Calculated properties

| compound | symmetry | system | theory | remark | defect formation enthalpy ΔHf [eV] |
|---|---|---|---|---|---|
| Ta5TiC5Si | Cm | neutral H interstitial, 36-atom cell, from the pure elements | BLYP | doubtful: it includes the strain energy of another functional's geometry | 0.53 |